DFT results

* Ba2Mg2TeSe3 (Pm): HSE (remark: doubtful: it includes the strain energy of another functional's geometry) BaMgTe2–BaMgSe2 mixing energy (R3m endmembers as reference) 9.501 meV/atom